Computed values

Crystal & Symmetry & System & Theory & Remark & Top optical phonon [cm⁻¹] \\
\hline
BiCsH & No. 12 & - & PET-MAD-S 1.6 (machine-learned potential) & without LO-TO splitting & 1653 \\
ZnCd4STe4 & No. 160 & - & GGA-PBEsol & without LO-TO splitting & 268 \\
AgK2Cs3Sb2 & No. 166 & - & MACE-MPA-0 (machine-learned potential) & without LO-TO splitting & 178 \\
ZnRu6Fe & No. 123 & - & MACE-MPA-0 (machine-learned potential) & without LO-TO splitting & 206 \\
GeHf6C6Sn & No. 160 & - & SevenNet-0 (machine-learned potential) & without LO-TO splitting & 588 \\
C5H8F4N2O & No. 15 & under 1 GPa & PET-OMat-S+D3(BJ) (machine-learned potential) & without LO-TO splitting & 3068 \\
Al6Ni4PtIr & No. 107 & - & PET-OMat-S (machine-learned potential) & without LO-TO splitting & 353 \\
Al2GaP3 & No. 156 & uniaxial ε_[0001] = +1.6%, ε_⊥ = 0 & GGA-PBEsol & without LO-TO splitting & 429 \\
PbHgKCs & No. 40 & - & PET-OMat-S (machine-learned potential) & without LO-TO splitting & 122 \\
CH7P7S4 & No. 7 & - & rVV10 & without LO-TO splitting & 2324 \\
In3Au3Ni4 & No. 10 & - & GGA-PBEsol & without LO-TO splitting & 233 \\
divanadium nitride (V2N) & No. 136 & - & AM05 & without LO-TO splitting & 700 \\